DFT results

| Crystal | Space group | Case | Theory | Remark | Result |
|---|---|---|---|---|---|
| germanium | - | gallium substitutional, net charge -1 e | HSE | - | gallium–germanium distance for the 4 closest germanium neighbors 2.43 Å; Ga–Ge stretching force constant for the 4 nearest Ge neighbors 7.0 eV/Å² |
| crystalline LaF₃ | P-3c1 | etch reaction LaF3(s) + NMe3(g) → LaF3(NMe3)(g) | RPBE//r2SCAN+rVV10 | only r2SCAN+rVV10 has a lab check's verdict | net reaction energy per atom removed 1.73 eV |
| cleavage of hydrogen from surface-bound C₂H₅, with C₂H₄ and H both staying adsorbed, on NbSi₂(101̄2) terminated by silicon | - | - | rev-vdW-DF2 | this method missed its lab check; the barrier may be too low, as DFT didn't follow the whole path | reaction barrier measured from the adsorbed reactant 1.44 eV |
| a regular O atom near the interface of amorphous Al2O3 on amorphous In3GaZn2O8 | - | 3.2 Å into the amorphous Al2O3 from interface 1, total charge +1, reaction: O-H → H on another O, sought towards the channel's middle | HISS + transition-state theory with a kT/h prefactor | one path at one site in one model; an end point may not be fully relaxed; not checked against measurements | lg(kf/s⁻¹), ZPE-corrected, at 125 °C 8.3; lg(kf/s⁻¹), ZPE-corrected, at 400 °C 10.4 |
| Ir(111), with a quarter layer of O in fcc hollows (2×2) | - | C atom (in CH3Cl2Si; bonded to 3 H and Si) of reacted SiMeCl3 (split into CH3Cl2Si (on Ir and O) and Cl (on Ir)), coverage 0.98 per nm² | RPBE ΔSCF on r2SCAN+rVV10 geometries | not checked against measurements; other products may be lower | core-level C 1s binding-energy shift (relative to C bonded to 3 H and Si in gaseous SiMeCl3, after adding the adsorbate-free surface's work function) -1.50 eV |
| two-atom system of uncharged Na and Ge in free space | - | lowest state found, referenced to the free atoms | scalar-relativistic MP2 | not checked against measurements | two-body interaction energy at 0.45 Å separation 959.8 eV; two-body interaction energy at 0.5 Å separation 707.8 eV; two-body interaction energy at 0.6 Å separation 415.0 eV; two-body interaction energy at 0.7 Å separation 252.4 eV; two-body interaction energy at 0.8 Å separation 150.7 eV; two-body interaction energy at 0.9 Å separation 91.00 eV |
| LaIr₂As₂ | P4/nmm, No. 129 | relaxed using the r2SCAN functional | r2SCAN with spin–orbit coupling + Boltzmann transport with a constant relaxation time | the same calculation in r2SCAN missed its lab check on Hall coefficients for a constant mean free path | ordinary RH at 295 K (H ∥ a, low-field limit, negative if electron-like) 1.55 ×10⁻¹⁰ m³/C; ordinary weak-field Hall coefficient at 295 K with the field along the c axis (negative for electron-like carriers) 3.86 ×10⁻¹⁰ m³/C; direction-averaged ordinary low-field Hall coefficient RH at 295 K (negative for electrons) 2.32 ×10⁻¹⁰ m³/C |
| CH₃C(C)CH₂* on Mo(110) | - | - | optB88-vdW//rev-vdW-DF2 | the same calculation in rev-vdW-DF2 missed its lab check | energy of formation from CH₄(g) and H₂(g) 2.35 eV |
| V₃B₄ | Immm, No. 71 | - | r2SCAN + Boltzmann transport | this method missed its lab check | phonon-limited electrical resistivity along a at 295 K 8.55 μΩ-cm; electrical resistivity due to phonon scattering at 295 K, current along b 11.2 μΩ-cm; c-axis phonon-limited resistivity at 295 K 10.6 μΩ-cm; ρph,avg at 295 K (average over directions) 9.96 μΩ-cm |
| wz-GaN with a cation-site Gd concentration of 8.33% | - | film orientation (0001), -3% biaxial strain, single quasi-random Ga₄₄Gd₄N₄₈ supercell, mono-domain | GGA-PBEsol | not checked against measurements | elastic stiffness constant C11 337 GPa; elastic stiffness constant C12 162 GPa; elastic stiffness constant C13 119 GPa; elastic stiffness constant C33 372 GPa; elastic stiffness constant C44 70 GPa |
| cleavage of nitrogen from surface-bound CH₂N, with CH₂ and N both staying adsorbed, on Mo₃Si(110) terminated by silicon | - | - | harmonic transition-state theory on r2SCAN+rVV10//rev-vdW-DF2 | the same calculation in rev-vdW-DF2 missed its lab check on barriers | log10 kf(200 °C) in s⁻¹ -1.9; log10 kf(300 °C) in s⁻¹ 0.8; log10 kf(400 °C) in s⁻¹ 2.7; log10 of the reverse rate constant in s⁻¹ at 300 °C, per site at unit coverages 3.4 |
| indium gallium zinc oxide | P2/m, No. 10 | diffusion of interstitial gold, with its cations ordered, path: the lowest for long-range travel along one line, charge +1 | HSE | depends on the cell's size; a rival form or path lies close; not checked against measurements | lowest principal component of the activation elastic dipole tensor, transition state minus the orientation average of the ground state (positive if the crystal expands) -16.1 eV; intermediate principal value of the saddle-point elastic dipole tensor relative to the orientation-averaged ground state (positive = expansive) -4.4 eV; maximum eigenvalue of the elastic dipole difference P_saddle − ⟨Pgs⟩, with ⟨ ⟩ the average over orientations (positive = expansive) 1.7 eV |
| two-atom system of uncharged S and Nb in free space | - | collision: head-on, energy: CM frame, electronic state: lowest found | scalar-relativistic PBE0 | not checked against measurements | minimum interatomic separation R_min in a collision at 1 eV 1.641 Å; minimum interatomic separation R_min in a collision at 3 eV 1.591 Å; minimum interatomic separation R_min in a collision at 10 eV 1.470 Å; minimum interatomic separation R_min in a collision at 30 eV 1.284 Å; minimum interatomic separation R_min in a collision at 100 eV 1.026 Å; minimum interatomic separation R_min in a collision at 300 eV 0.783 Å |
| alpha-Al2O3 | R-3c | Si on Al's site, charge +1, atom: Al with 6 O at 1.83 to 2.00 Å, 2.6 Å from the defect | r²SCAN | - | ground-state partial charge on aluminum from Bader analysis 2.51 e; Δq_Bader(Al) relative to the pristine bulk 0.00 e |
| gas-phase ZnClI fragmenting into ZnI and atomic chlorine | - | - | ωB97M-V//ωB97X-D3(BJ) | not checked against measurements | BDE(0 K) 4.33 eV |
| PF₂* dissociation to PF* + F* over the hexagonal MoSi₂(101̄1) surface with Si termination | - | - | rev-vdW-DF2 | not checked against measurements; the surface itself rearranges | reaction energy for separately adsorbed reactants and products -0.39 eV |